Simulation summary

- GaCoGe (Pnma, #62): PBEsol+DMFT largest long-lived d-shell local moment in the paramagnetic state 0.123 μ_B, highest instantaneous on-site magnetic moment of the d electrons 1.356 μ_B
- ZnNbSc₂ (P4/mmm, #123): PBEsol+DMFT largest long-lived d-shell local moment in the paramagnetic state 0.139 μ_B, highest instantaneous on-site magnetic moment of the d electrons 1.802 μ_B
- HfNb3V2N6 (P3m1), Pb substituting for Hf, 1 in 4: PBEsol+DMFT largest long-lived d-shell local moment in the paramagnetic state 0.182 μ_B, highest instantaneous on-site magnetic moment of the d electrons 1.722 μ_B
- CrTi₃Zr₂N₆ (P1̄, #2): PBEsol+DMFT largest long-lived d-shell local moment in the paramagnetic state 2.098 μ_B, highest instantaneous on-site magnetic moment of the d electrons 2.566 μ_B
- CuNiSr₂Sb₂ (P6̄m2, #187), substitutional Co on the Ni site, on 1 of 4 sublattice sites: PBEsol+DMFT largest long-lived d-shell local moment in the paramagnetic state 1.739 μ_B, highest instantaneous on-site magnetic moment of the d electrons 1.862 μ_B
- Al₂NbTi (P4/mmm, #123), neutral Al vacancy, simulation box of 32 atoms: PBEsol+DMFT largest long-lived d-shell local moment in the paramagnetic state 0.183 μ_B, highest instantaneous on-site magnetic moment of the d electrons 1.732 μ_B
- Al₃NiCo₂(112̄0) slab (P3m1, #156), 4.0 Å thin film: PBEsol+DMFT largest long-lived d-shell local moment in the paramagnetic state 1.191 μ_B, highest instantaneous on-site magnetic moment of the d electrons 1.694 μ_B, quasiparticle mass enhancement 1/Z 2.868
- NiCr2TiO6 (R3), neutral O vacancy (site 1 of 2), 40-atom cell: PBEsol+DMFT largest long-lived d-shell local moment in the paramagnetic state 3.674 μ_B, highest instantaneous on-site magnetic moment of the d electrons 3.776 μ_B
- FeHfScMg(110) slab (P4mm, #99), 8.6 Å thin film: PBEsol+DMFT largest long-lived d-shell local moment in the paramagnetic state 0.228 μ_B, highest instantaneous on-site magnetic moment of the d electrons 1.747 μ_B, quasiparticle mass enhancement 1/Z 1.116
- SnFe₂Sr₃O₉ (P3̄, #147), neutral O vacancy (next to 2 Fe), simulation box of 45 atoms: PBEsol+DMFT largest long-lived d-shell local moment in the paramagnetic state 4.217 μ_B, highest instantaneous on-site magnetic moment of the d electrons 4.311 μ_B
- NiCrSrP₂ (F222, #22): PBEsol+DMFT largest long-lived d-shell local moment in the paramagnetic state 0.752 μ_B, highest instantaneous on-site magnetic moment of the d electrons 2.111 μ_B, quasiparticle mass enhancement 1/Z 1.567
- Al₄RhSrSi₂ (P4/mmm, #123), substitutional Tl on the Al site, on 1 of 16 sublattice sites: PBEsol+DMFT largest long-lived d-shell local moment in the paramagnetic state 0.024 μ_B, highest instantaneous on-site magnetic moment of the d electrons 1.076 μ_B
- Co₃W, thin (100)-oriented layer, thickness ≈ 8 Å, indexed as {0001} in the underlying hexagonal cell: PBEsol+DMFT largest long-lived d-shell local moment in the paramagnetic state 0.532 μ_B, highest instantaneous on-site magnetic moment of the d electrons 1.533 μ_B, quasiparticle mass enhancement 1/Z 1.678
- SnFe₃C (Pm3̄m, #221), substitutional In on the Sn site, on 1 of 8 sublattice sites: PBEsol+DMFT largest long-lived d-shell local moment in the paramagnetic state 0.680 μ_B, highest instantaneous on-site magnetic moment of the d electrons 1.838 μ_B
- inverse Heusler Mn2CoGe (F-43m), Mg substituting for Mn (next to 4 Ge and 4 Mn), 12.5% Mg: PBEsol+DMFT largest long-lived d-shell local moment in the paramagnetic state 3.030 μ_B, highest instantaneous on-site magnetic moment of the d electrons 3.285 μ_B
- Ca3MnN3 (Cmcm), C substituting for N (5-fold site), 1 in 12: PBEsol+DMFT largest long-lived d-shell local moment in the paramagnetic state 2.039 μ_B, highest instantaneous on-site magnetic moment of the d electrons 2.478 μ_B